Simulation summary

Crystal & Space group & Case & Method & Computed band gap [eV] \\
\hline
monoclinic RuNiSi$_{2}$ & P2$_{1}$ & +2% axial strain along [010] at fixed cross-section & rev-vdW-DF2 & 0.00 \\